Simulation summary

formula, space group, method, mean atomic volume [Å3/atom]
intermetallic Zr₆RuZn₂, No. 190, DFT-r2SCAN, 20.1